Simulation summary

r2SCAN ΔSCF gives an O atom (neighbours Ga at 1.83 Å (which has 4 O), Zn at 1.85 Å (3 O), Zn at 1.94 Å (3 O); 2.5 Å from the defect) at an O vacancy holding one H (charge +1; as H on metal; the missing O was bonded to 2 Ga and 1 Zn; nearest metals Ga at 1.8 Å, Zn at 2.3 Å, Ga at 2.3 Å, Zn at 3.1 Å and Ga at 3.1 Å) in In-Ga-Zn oxide (amorphous, 1:3:6 metal atomic ratio) (remark: not checked against measurements; a learned potential made the glass; without the cell's charged background, about 0.2 eV higher per unit of positive charge) an O 1s core-level binding energy shift relative to the O average in the defect-free film of 0.32 eV.
LAK ΔSCF on r2SCAN geometries predicts that an O atom (neighbours Ga at 1.89 Å (which has 4 O), Ga at 1.90 Å (4 O), In at 2.28 Å (6 O)) in InGaZnO4 (amorphous) (no defects, quench #5) (remark: not checked against measurements; a learned potential made the glass) has an O 1s core-level binding energy shift relative to the O average in the defect-free film of 0.22 eV.
r2SCAN ΔSCF gives an O atom (neighbours In at 2.05 Å (which has 5 O), In at 2.09 Å (6 O), In at 2.29 Å (4 O); 2.26 Å from the defect) at an O vacancy holding one H (charge -1; as H on metal; the missing O was bonded to 3 In and 1 Zn; nearest metals Ga at 1.6 Å, In at 1.7 Å, In at 2.4 Å, Zn at 3.0 Å and In at 3.6 Å) in amorphous In-Ga-Zn oxide (In:Ga:Zn = 2:1:1) (remark: not checked against measurements; a learned potential made the glass; metals trap two of the electrons, and in HSE06 such forms are almost never as stable as charge +1; without the cell's charged background, about 0.2 eV higher per unit of positive charge) an O 1s core-level binding energy shift relative to the O average in the defect-free film of -1.00 eV.
HSE06 ΔSCF on r2SCAN geometries predicts that interstitial O complexed with substitutional B on the Si site in 4H-SiC [P63mc, No. 186] (4H polytype, charge -1, on the Si site with 4 C at 1.89 to 1.90 Å, atom: O with 1 C at 1.42 Å and 1 B at 1.43 Å, part of the defect) (remark: such values missed their lab check) has an O 1s BE shift referenced to the oxygen-on-carbon defect with charge +2 of -3.07 eV.
HSE06 ΔSCF gives the mean line of the regular O atoms inside the amorphous HfO2 in a stack of non-crystalline La2O3 layer over a non-crystalline HfO2 underlayer (remark: one small model of the interface; includes this model's interface dipole) a ΔE_B(O 1s) referenced to the average line position inside the a-La2O3 layer of 1.49 eV.
PBEsol ΔSCF on r2SCAN+rVV10 geometries predicts that an O atom (in O4Ru; bonded to Ru; one of 2 alike) of reacted RuO4 (turned into CH3O4Ru (with CH3 from the slab, on Si)) on amorphous SiO2 with 2.1 OSiMe3 and 2.1 OH per nm² (at a coverage of 0.69/nm²) (remark: not checked against measurements; one small patch, and a learned potential made the glass; the surface is metastable, as it has a lower form; other products may be lower) has an O 1s core-electron binding energy shift (ΔCEBE) relative to O bound to Ru in an isolated RuO4 molecule of -2.89 eV.
LAK ΔSCF on r2SCAN geometries predicts that a hydroxyl's O at interstitial H (charge +1) in amorphous In-Ga-Zn oxide (In:Ga:Zn = 1:4:1) (remark: a learned potential made the glass; without the cell's charged background, about 0.2 eV higher per unit of positive charge; some sites include a lasting rearrangement of the glass) has an O 1s BE shift vs. the defect-free film's O mean (average of 8 sites) of 1.43 eV, a lowest O 1s core-level shift among 8 sites, relative to the mean O 1s binding energy of the defect-free film of 0.73 eV and an O 1s BE shift vs. the defect-free film's O mean (highest of 8 sites) of 1.93 eV.
PBEsol ΔSCF on r2SCAN geometries gives substitutional Si on the Hf site complexed with substitutional Si on the Hf site in HfZrO4 [Pc, No. 7] (polar orthorhombic phase, Hf and Zr in alternate (001) planes, charge 0, atom: O with 1 Si at 1.71 Å and 2 Zr at 2.07 to 2.23 Å, 1.7 Å from the defect) (remark: such values missed their lab check) an O 1s core-level shift relative to the same site in the perfect crystal of -0.34 eV and a ΔE_B(O 1s) relative to the perfect-crystal O site average of -0.11 eV.
HSE06 ΔSCF gives an O atom (bonded to 3 Al at 1.76 to 1.98 Å; 2.6 Å from the defect's centre; 2.0 Å into the amorphous Al2O3 from the interface) at interstitial H (charge +1; 1.5 Å into the amorphous Al2O3 from the interface) in a stack of o-Hf0.5Zr0.5O2(100) on a-Al2O3 (remark: atoms' shifts narrowly missed their lab check; one small model of the interface; the alloy is an ordered stand-in) a ΔBE (O 1s, same atom, with defect minus without) of 0.26 eV.
PBEsol ΔSCF on HSE06 geometries predicts that an O atom (bonded to 2 Si at 1.64 Å with an angle of 143°; 4.1 Å from the defect's centre; 0.1 Å into the Si from the interface) at a Si dangling bond (backed by three Si) (charge -1; 0.2 Å into the Si from the interface) in a stack of HfSiO4 layer on the (001) surface of silicon (remark: atoms' shifts narrowly missed their lab check; one small model of the interface; includes this model's interface dipole) has an O 1s core-electron binding energy shift (ΔCEBE), zeroed at the interior average of the amorphous HfSiO4 film without the defect of -0.66 eV, an O 1s ΔBE (initial-state part, ref. mean BE inside a-HfSiO4 without the defect) of -0.14 eV and a core-hole screening part of the oxygen 1s XPS peak shift from the mean position inside the defect-free amorphous HfSiO4 layer of -0.52 eV.
PBEsol ΔSCF on r2SCAN geometries predicts that an O atom (bonded to 2 Si at 1.62 to 1.63 Å with an angle of 133°; 3.2 Å into the amorphous SiO2 from the electrode's outer plane) in a stack of a-SiO2 between two W(110) contacts (1.8 extra O/nm²) (remark: atoms' shifts narrowly missed their lab check; one small model of the interface; the stack has a lower, rebuilt form; the shift's zero is unsure by a few tenths of an eV) has an O 1s BE shift (reference: mean peak position in amorphous SiO2, 3–5.5 Å from the metal) of -0.30 eV, an O 1s binding energy shift due to initial-state effects, relative to the mean over O atoms in the amorphous SiO2 lying 3 to 5.5 Å from the metal of 0.17 eV and a total minus initial-state O 1s core-level shift (both relative to the mean line in amorphous SiO2 at 3 to 5.5 Å from the metal) of -0.47 eV.
r2SCAN ΔSCF on r2SCAN+rVV10 geometries predicts that an O atom (in ClMoO2; bonded to Mo; accepting 2 H bonds from N; one of 2 alike) of the adsorbed product of the step N-H* + MoO2Cl2 → N-MoO2Cl* + HCl on TiN(111) with NH adsorbed at 100% of the lattice positions that the next N atoms would occupy (at a coverage of 1.08/nm²) (remark: not checked against measurements; an idealized termination; the product may have lower forms) has an O 1s core-electron binding energy shift (ΔCEBE) relative to O bound to Mo in an isolated MoO2Cl2 molecule once the adsorbate-free substrate's work function is added of -5.73 eV, an O 1s BE shift, initial-state part (adsorbate-free surface WF added, reference: O bonded to Mo in gas-phase MoO2Cl2) of -2.97 eV and a final-state contribution to the O 1s core-level shift relative to O bonded to Mo in gas-phase MoO2Cl2, with the work function of the adsorbate-free surface added of -2.76 eV.
HSE06 ΔSCF predicts that an O atom (bonded to 3 Al at 1.74 to 1.93 Å; 3.1 Å from the defect's centre; 1.2 Å into the amorphous Al2O3 from the interface at the N face (000-1) of Al0.25Ga0.75N) at an O vacancy with added 2 F (charge 0; 1.2 Å into the amorphous Al2O3 from the interface at the N face (000-1) of Al0.25Ga0.75N) in a stack of Al2O3/Al0.25Ga0.75N(0001) stack (remark: atoms' shifts narrowly missed their lab check; one small model of the interface; the glass has partly ordered) has a ΔBE (O 1s, same atom, with defect minus without) of -0.59 eV.
r2SCAN ΔSCF on HSE06 geometries predicts that an O atom (bonded to 3 Al at 1.75 to 1.97 Å; 2.1 Å from the defect's centre; 3.2 Å into the amorphous Al2O3 from the interface at the Ga face (0001) of GaN) at an O vacancy (charge +2; 3.6 Å into the amorphous Al2O3 from the interface at the Ga face (0001) of GaN) in a stack of Al2O3/GaN(0001) stack (remark: atoms' shifts narrowly missed their lab check; one small model of the interface; the glass has partly ordered; includes a wider rearrangement of the stack) has a ΔBE (O 1s, same atom, with defect minus without) of 1.22 eV.
LAK ΔSCF on r2SCAN geometries predicts that an O atom (of a hydroxyl; neighbours Zn at 1.94 Å (which has 4 O), In at 2.13 Å (6 O), In at 2.31 Å (5 O); H at 1.046 Å; 1.05 Å from the defect) at interstitial H (charge +1; as a hydroxyl; nearest metals Zn at 2.3 Å, Zn at 2.4 Å, In at 2.6 Å, In at 2.6 Å and In at 2.8 Å) in In-Ga-Zn oxide (amorphous, 3:1:2 metal atomic ratio) (remark: a learned potential made the glass; without the cell's charged background, about 0.2 eV higher per unit of positive charge) has an O 1s core-level binding energy shift relative to the O average in the defect-free film of 1.31 eV.
r2SCAN ΔSCF gives an O atom (neighbours Ga at 1.86 Å (which has 4 O), Ga at 1.92 Å (4 O), Ga at 1.95 Å (5 O)) in In-Ga-O in the amorphous phase (In:Ga at. ratio 2:1) (no defects, quench #1) (remark: not checked against measurements; a learned potential made the glass) an O 1s core-level binding energy shift relative to the O average in the defect-free film of 0.88 eV.
HSE06 ΔSCF on r2SCAN geometries gives an O atom (neighbours Ga at 1.92 Å (which has 6 O), Zn at 1.95 Å (4 O), In at 2.04 Å (6 O); 3.36 Å from the defect) at an O vacancy holding two H (charge 0; as two H on metals; the missing O was bonded to 3 In and 1 Zn; nearest metals In at 2.1 Å, In at 2.1 Å, In at 2.1 Å, In at 3.3 Å and In at 3.8 Å) in In-Ga-Zn oxide (amorphous, 4:1:1 metal atomic ratio) (remark: not checked against measurements; a learned potential made the glass; includes a lasting rearrangement of the glass) an O 1s core-level binding energy shift relative to the O average in the defect-free film of -0.21 eV.
LAK ΔSCF on r2SCAN geometries gives an O atom (neighbours Ga at 1.82 Å (which has 4 O), In at 2.08 Å (6 O), In at 2.14 Å (6 O)) in In-Ga-Zn oxide (amorphous, 3:2:1 metal atomic ratio) (no defects, quench #1) (remark: not checked against measurements; a learned potential made the glass) an O 1s core-level binding energy shift relative to the O average in the defect-free film of -0.14 eV.
PBEsol ΔSCF on HSE06 geometries gives an O atom (bonded to 3 Si at 1.82 to 1.86 Å; 4.2 Å from the defect's centre; 1.0 Å into the amorphous SiO2 from the interface at the Si face (0001) of 4H-SiC) at an O vacancy (charge +2; 3.0 Å into the amorphous SiO2 from the interface at the Si face (0001) of 4H-SiC) in a stack of nitrided SiO2 on the (0001) and (000-1) faces of 4H-SiC (remark: atoms' shifts narrowly missed their lab check; one small model of the interface; not converged with the cell's size) a ΔBE (O 1s, same atom, with defect minus without) of 2.46 eV and an initial-state term of ΔE_B(O 1s) relative to the same atom in the defect-free model of 2.88 eV.
PBEsol ΔSCF on r2SCAN geometries predicts that N on O's site in wurtzite ZnO [P63mc] (charge -1, atom: O with 4 Zn at 1.95 to 2.02 Å, 3.2 Å from the defect) (remark: such values missed their lab check) has an O 1s core-level shift relative to the perfect crystal of -0.51 eV.
PBEsol ΔSCF on HSE06 geometries predicts that an O atom (bonded to 3 Hf at 2.04 to 2.16 Å; 6.0 Å into the amorphous HfO2 from the interface) in a stack of non-crystalline HfO2 layer over a non-crystalline In3GaZn2O8 underlayer (remark: atoms' shifts narrowly missed their lab check; one small model of the interface; includes this model's interface dipole) has a ΔE_B(O 1s) referenced to the average line position inside the a-In3GaZn2O8 layer of -0.47 eV, a ΔE_B(O 1s, initial state) relative to the amorphous In3GaZn2O8 interior mean of -0.66 eV and a final-state screening component of the O 1s XPS shift from the mean line in the bulk-like region of the amorphous In3GaZn2O8 of 0.19 eV.
PBEsol ΔSCF on HSE06 geometries gives an O atom (bonded to 1 Ga at 1.83 Å, 1 Zn at 2.03 Å and 1 In at 2.15 Å; 2.7 Å from the defect's centre; 3.9 Å into the amorphous InGaZnO4 from the interface) at an O vacancy with added H (charge +3; 1.8 Å into the amorphous InGaZnO4 from the interface) in a stack of non-crystalline SiO2 layer over a non-crystalline InGaZnO4 underlayer (remark: atoms' shifts narrowly missed their lab check; one small model of the interface; includes a wider rearrangement of the stack; atoms move off their sites; the passivant doesn't stay bonded at the defect) a ΔBE (O 1s, same atom, with defect minus without) of 0.44 eV, an initial-state term of ΔE_B(O 1s) relative to the same atom in the defect-free model of 0.52 eV and a final-state relaxation contribution to the O 1s BE shift vs. the same atom with no defect of -0.08 eV.
r2SCAN ΔSCF gives an O atom (of a hydroxyl; neighbours Zn at 2.04 Å (which has 4 O), In at 2.20 Å (6 O), Zn at 2.25 Å (4 O); H at 0.965 Å; 0.97 Å from the defect) at interstitial H (charge +1; as a hydroxyl; nearest metals Zn at 2.6 Å, In at 2.7 Å, Zn at 2.8 Å, In at 2.9 Å and In at 3.2 Å) in amorphous In-Zn oxide (In:Zn = 5:1) (remark: a learned potential made the glass; without the cell's charged background, about 0.2 eV higher per unit of positive charge) an O 1s core-level binding energy shift relative to the O average in the defect-free film of 2.24 eV.
LAK ΔSCF on r2SCAN geometries predicts that an O atom (bonded to 1 Ti at 1.91 Å and 2 Zr at 2.07 to 2.14 Å; bonded to the added Ti; 4.3 Å into the monoclinic ZrO2(010) from the electrode's outer plane) at Ti on Zr's site (3.0 Å into the monoclinic ZrO2(010) from the electrode's outer plane) in a stack of TiN(001)/m-ZrO2(010)/TiN(001) stack with 5.5 extra O atoms per nm² (remark: atoms' shifts narrowly missed their lab check; one small model of the interface; the shift's zero is unsure by a few tenths of an eV) has an O 1s BE shift (zero at the mean line of defect-free monoclinic ZrO2(010), 3–5.5 Å from the metal) of -0.40 eV.
LAK ΔSCF on r2SCAN geometries gives an O atom (of a hydroxyl; neighbours Ga at 1.83 Å (which has 4 O), Zn at 2.03 Å (4 O); H at 0.997 Å; 1.0 Å from the defect) at interstitial H (charge -1; as a hydroxyl; nearest metals Zn at 2.3 Å, Ga at 2.3 Å, Ga at 2.5 Å, Ga at 3.2 Å and Zn at 3.3 Å) in Ga-Zn-O in the amorphous phase (Ga:Zn at. ratio 1:1) (remark: a learned potential made the glass; it may ionize in a larger cell; metals trap two of the electrons, and in HSE06 such forms are almost never as stable as charge +1; includes a lasting rearrangement of the glass; without the cell's charged background, about 0.2 eV higher per unit of positive charge) an O 1s core-level binding energy shift relative to the O average in the defect-free film of 0.74 eV.
PBEsol ΔSCF on HSE06 geometries predicts that an O atom (bonded to 2 Si at 1.64 to 1.65 Å with an angle of 142°; 0.4 Å into the Si0.5Ge0.5 from the interface) in a stack of SiO2/strained-Si0.5Ge0.5(001) (in-plane lattice constant of Si) (remark: atoms' shifts narrowly missed their lab check; one small model of the interface; the alloy is an ordered stand-in; includes this model's interface dipole) has a ΔE_B(O 1s) referenced to the average line position inside the a-SiO2 layer of -1.35 eV, a ΔE_B(O 1s, initial state) relative to the amorphous SiO2 interior mean of 0.07 eV and a final-state screening component of the O 1s XPS shift from the mean line in the bulk-like region of the amorphous SiO2 of -1.42 eV.
HSE06 ΔSCF on r2SCAN geometries gives an O atom (neighbours Ga at 1.98 Å (which has 4 O), Zn at 2.05 Å (4 O), In at 2.16 Å (5 O), In at 2.18 Å (5 O); 2.38 Å from the defect) at an O vacancy holding one H (charge +1; as H on metal; the missing O was bonded to 1 In, 1 Ga and 2 Zn; nearest metals Ga at 1.8 Å, Zn at 2.0 Å, In at 2.1 Å, Zn at 2.7 Å and Zn at 3.0 Å) in amorphous In-Ga-Zn oxide (In:Ga:Zn = 5:1:6) (remark: not checked against measurements; a learned potential made the glass; without the cell's charged background, about 0.2 eV higher per unit of positive charge) an O 1s core-level binding energy shift relative to the O average in the defect-free film of 0.84 eV.
LAK ΔSCF on r2SCAN geometries gives an O atom (of a hydroxyl; neighbours Zn at 2.00 Å (which has 4 O), Zn at 2.03 Å (4 O), Zn at 2.08 Å (6 O); H at 1.002 Å; 1.0 Å from the defect) at interstitial H (charge +1; as a hydroxyl; nearest metals Zn at 2.4 Å, Zn at 2.4 Å, Zn at 2.5 Å, Zn at 2.7 Å and Zn at 2.8 Å) in In-Ga-Zn oxide (amorphous, 1:1:4 metal atomic ratio) (remark: a learned potential made the glass; without the cell's charged background, about 0.2 eV higher per unit of positive charge) an O 1s core-level binding energy shift relative to the O average in the defect-free film of 0.98 eV.
LAK ΔSCF on r2SCAN geometries predicts that an O atom (bonded to 2 Hf at 1.96 to 1.97 Å with an angle of 132°; 0.8 Å from the defect's centre; 2.8 Å into the amorphous HfO2 from the electrode's outer plane) at an O vacancy (2.1 Å into the amorphous HfO2 from the electrode's outer plane) in a stack of TiN(001)/a-HfO2/TiN(001) stack with 5.2 extra O atoms per nm² (remark: atoms' shifts narrowly missed their lab check; one small model of the interface; the stack has a lower, rebuilt form; includes a wider rearrangement of the stack; atoms move off their sites; the shift's zero is unsure by a few tenths of an eV) has a ΔE_B(O 1s) relative to the mean E_B 3 to 5.5 Å from the metal in amorphous HfO2 without the defect of -0.24 eV.
PBEsol ΔSCF on r2SCAN+rVV10 geometries predicts that an O atom (bonded to C and Al, and to Ir of the surface) of intact adsorbed AlMe2(OiPr) on bare Ir(111) (coverage 0.98 per nm²) (remark: not checked against measurements; partly dissociated, with a bond stretched by over 18%) has a core-level O 1s binding-energy shift (relative to O bonded to C and Al in gaseous AlMe2(OiPr), after adding the adsorbate-free surface's work function) of -0.08 eV.
PBEsol ΔSCF on r2SCAN geometries gives an O atom (bonded to 3 Hf at 1.96 to 2.22 Å; 3.6 Å into the monoclinic HfO2(001) from the electrode's outer plane) in a stack of TaN(001)/monoclinic HfO2(001)/TaN(001) (remark: atoms' shifts narrowly missed their lab check; one small model of the interface; the stack has a lower, rebuilt form; the shift's zero is unsure by a few tenths of an eV) an E_B − ⟨E_B⟩ for O 1s (average taken in monoclinic HfO2(001), 3–5.5 Å from the metal) of 0.28 eV, an initial-state contribution to the O 1s core-level shift relative to the mean line position 3 to 5.5 Å from the metal in monoclinic HfO2(001) of 0.29 eV and a final-state contribution to the O 1s core-level shift relative to the mean line 3 to 5.5 Å from the metal in monoclinic HfO2(001) of -0.01 eV.
PBEsol ΔSCF on r2SCAN geometries predicts that substitutional Cd on the Zr site in monoclinic ZrO2 (charge 0, atom: O with 1 O at 1.48 Å and 3 Zr at 2.23 to 2.29 Å, 4.5 Å from the defect) (remark: such values missed their lab check; less sure, as charge may have moved towards the hole) has an O 1s core-level shift relative to the same site in the perfect crystal of 2.87 eV and a ΔE_B(O 1s) relative to the perfect-crystal O site average of 2.65 eV.